Simulation summary

Crystal & Space group & Theory & DOS near E_F (about ±0.2 eV) [states/eV per atom] & Isotropic shear modulus μ (Hill approximation) [GPa] & Aggregate Young's modulus Y (VRH) [GPa] & c11 [GPa] & c12 [GPa] & c13 [GPa] \\
\hline
tetragonal CuPd2Sc3 & P4/mmm, No. 123 & HSE03 & 0.606 & 48.79 & 126.8 & 178.6 & 67.13 & 71.51 \\